First-principles data

DFT-HSE06 predicts that Cd(ClO₄)₂ (space group No. 205) has a theoretical band gap of 5.28 eV.